DFT results

crystal & space group & case & method & remark & result \\
\hline
Zr5Bi4 & P6_3/mcm & - & DFT-r2SCAN & - & heat of formation -0.4 eV per atom \\
WMoSSe3 & Pm & -1.6% uniaxial strain along [010] & r2SCAN+D3(BJ) & doubtful & effective mass of electrons 0.61 mₑ \\
HfZrSn2S8 & C2/m & - & DFT-r2SCAN & - & volume per atom 24 Å3/atom \\
C8H2Cl4O4 & C2/m & - & HSE06+D3 & - & a-axis lattice constant 8.256 Å; lattice parameter b 11.46 Å; c-axis lattice parameter 5.863 Å; mass per unit volume 1.837 g cm⁻³; mean NN distance 1.337 Å; lattice parameter β (conventional cell) 97.81 degrees \\